We ran RPBE on Mg replacing Mo at the (112)[1-10] STGB in C11b MoSi2 (solute coverage of one atom per 0.82 nm²) (remark: not checked against measurements) and found that its impurity segregation energy at the most favourable site with respect to a substitutional lattice site in bulk MoSi2 (negative = exothermic) is -1.31 eV. We ran ωB97M-V/SMD//B3LYP-D4 on the aqueous-phase reaction between NH2OH and Ge(OH)2(GeH3)2 forming Ge(OH)2(GeH3)(ONH2) and GeH4 (1 M in pure H2O, no dissociation, no explicit solvent waters) (remark: checked against only a few measurements) and found that its Gibbs free energy of reaction at 25 °C is -17.1 kJ/mol and its reaction electronic energy is -9.5 kJ/mol. When the reaction [I]* + Hf(NMe2)4 → NMe2* + [I]Hf(NMe2)3* (Hf(NMe2)4 = tetrakis(dimethylamido)hafnium) at a full inhibitor layer of iodoethane (bound by EtI → C2H4* + I* + ½ H2; 2.5 per nm²), less one molecule per cell, on bare Ru(0001) surface (simulation cell cross-section 1.57 nm²) is calculated with r2SCAN+rVV10, the dTS(Hf–I), reacting atoms is 3.46 angstrom, the dTS(Hf–N), reacting atoms is 3.29 angstrom and the dTS(N–Ru), reacting atoms is 2.06 angstrom. When the aluminum–vacancy complex (Al_Ga–V_Ga) in monoclinic InGaZnO4 (IGZO) [#10] (Ga and Zn ordered in rows, charge -2, spin 1/2, about Cs symmetry, nucleus: O with 1 Al at 1.83 Å and 2 Zn at 2.08 Å, with the most spin) is calculated with DFT-HSE06, the oxygen-17 hyperfine interaction tensor eigenvalue closest to zero is 60.6 MHz, the ¹⁷O principal hyperfine coupling constant (middle by magnitude) is 62.1 MHz, the oxygen-17 hyperfine interaction tensor eigenvalue farthest from zero is -297 MHz and the core spin-polarisation contribution to A_iso(¹⁷O) is 102 MHz. We ran ωB97X-D3(BJ) on the transition state of the gas-phase oxidative addition IrCp(CO) + CH3OH → IrH(CH3O)Cp(CO) (reaction path with spin multiplicity 1) and found that its magnitude of the imaginary vibrational frequency is 1309 1/cm and its Hirshfeld charge of the first reactant fragment is 0.08 e. When the reaction O-H* + O-Ru(C5H5)* → (O)2Ru* + CpH (later ligand exchange; following O-H* + RuCp2 → O-Ru(C5H5)* + CpH; the grafted Ru is bonded to one O and one OH of the surface) on OH-covered a-SiO2 with 4.1 OH nm⁻² (periodic surface cell, 1.45 nm²) is calculated with r2SCAN+rVV10 (remark: may be largely strain; one patch of a glass that a learned potential made), the difference in zero-point energy between the separated products and the reactant state (products minus reactant) is -0.09 eV. We ran ωB97M-V//ωB97X-D3(BJ) on the reaction of SiH2Cl2 with N2H4 to form SiHCl2NHNH2 and H2 in the gas phase and found that its Eckart tunnelling factor κ at 100 °C for the highest TS is 6.8, its Eckart tunnelling factor κ at 200 °C for the highest TS is 2.8, its Eckart tunnelling factor κ at 300 °C for the highest TS is 1.9 and its Eckart tunnelling factor κ at 400 °C for the highest TS is 1.6. When surface decomposition of SiHBr* to SiH* + Br* on the Si termination of NbSi2(10-12) is calculated with r2SCAN+rVV10//rev-vdW-DF2 (remark: the same calculation in rev-vdW-DF2 missed its lab check; an earlier saddle may be higher), the activation energy from the adsorbed reactant is 0.43 eV. We ran ωB97M-V/SMD//B3LYP-D4 on the aqueous reaction of water with the GeTe model cluster GeH2(OH)-TeGeH3 that breaks the Ge–Te bond (adduct-free direct route in pure H₂O, 3 explicit waters in addition to the reactants) (remark: this method missed its lab check) and found that its ΔG‡ at 25 °C (maximum rise in G from the reactants or any prior minimum) is 67.7 kJ/mol and its per-bond log10 TST rate (rate in s⁻¹) in water alone at T = 25 °C is 0.9. We ran r2SCAN+rVV10 on Re single atom on pristine GaS monolayer, free-standing (at the energy maximum along the penetration reaction coordinate) (remark: the highest hop lies on one face, not in the crossing) and found that its energy penalty for distorting the sheet is 0.07 eV. We ran B3LYP-D4/C-PCM with no outer waters on [HfF6]2− in water (octahedral, S = 0) and found that its zero-point vibrational energy (ZPVE) is 25.3 kJ/mol, its harmonic wavenumber of the Hf–ligand breathing mode (symmetric stretch) is 547 1/cm and its co-ordination number of the hafnium centre is 6. When the reaction Ru(CO)3(tmm·H)* + H2 → RuH(CO)3(tmm·H)* + H* (with that H on an atom that held the fragment, and then RuC7H8O3 leaves to the gas) on O-Ru(CO)3(tmm·H)* on amorphous TiO2 (4.1 OH nm⁻²) formed by chemisorption of Ru(tmm)(CO)3 at a surface O-H site (simulation cell cross-section 1.46 nm²) is calculated with r2SCAN+rVV10 (remark: one patch of a glass that a learned potential made), the H–O separation at the saddle point for the bond that forms is 1.92 angstrom, the Ru–H separation at the saddle point for the bond that forms is 2.36 angstrom, the interatomic H–H distance at the TS for a bond that breaks is 0.77 angstrom, the lower limit on the imaginary-mode wavenumber at the TS is 302 1/cm and the ZPE correction to ETS (reference: separated reactants) is 0.09 eV.